First-principles data

the Σ5 (210)[001] symmetric tilt grain boundary in bcc W / PBEsol + spin-orbit coupling + Landauer transport (remark: the same calculation in r2SCAN missed its lab check) / specific resistance: 1.59 fΩ m² / mean electron reflection probability: 55.8 % / areal Landauer conductance: 0.3503 ×10¹⁵ S/m²
the Σ29 (730)[001] symmetric tilt grain boundary in fcc Ir / PBEsol + spin-orbit coupling + Landauer transport (remark: the same calculation in r2SCAN missed its lab check) / specific resistance: 0.714 fΩ m² / mean electron reflection probability: 58.3 % / areal Landauer conductance: 0.8156 ×10¹⁵ S/m²